DFT results

ordered CdS0.25Se0.75 (P3m1, No. 156), Hg_{Cd} (site 3 of 8), 1 of 24 replaced by HSE06 hybrid DFT (remark: doubtful: it includes the strain energy of another functional's geometry) -> substitution energy 0.92 eV
ScIr2In (P4/mmm), Pd substituting for Ir, 1 in 16 by MACE-MPA-0 (machine-learned potential) -> substitution energy -0.35 eV
Nb3Au (P4/mmm, No. 123), Cu_{Au}, 1 of 8 replaced by r²SCAN+SOC (remark: doubtful: it includes the strain energy of another functional's geometry) -> substitution energy 0.78 eV
Co5Pd3 (I4/mmm, No. 139), Zn_{Co} (next to 8 Co and 4 Pd), 1 of 20 replaced by DFT (PBEsol) -> substitution energy -0.63 eV